DFT results

compound	space group	functional	remark	energy relative to the composition-weighted average of TaPd2 and NbPd2 in their I4/mmm forms [meV atom⁻¹]
TaNb3Pd8	Immm	r²SCAN+SOC	doubtful: it includes the strain energy of another functional's geometry	0.182